First-principles data

r2SCAN run on amorphous InGaZnO4 of low density (5.24 g/cm³), In atom (neighbours O at 2.15, 2.21, 2.25, 2.30 and 2.48 Å; H at 1.76 Å; nearest metal Zn at 2.91 Å; 1.76 Å from the defect) at an O vacancy holding two H (charge 0; as two H on metals; the missing O was bonded to 2 Ga and 1 Zn; nearest metals Ga at 1.7 Å, Ga at 1.9 Å, Zn at 3.4 Å, In at 3.9 Å and Ga at 4.1 Å) (remark: such values missed their lab check, which had only other elements; a learned potential made the glass; the sign means little, as η is near 1) finished: ¹¹⁵In nuclear quadrupole coupling constant (C_Q) = -299 MHz, asymmetry parameter η of the electric field gradient tensor = 0.97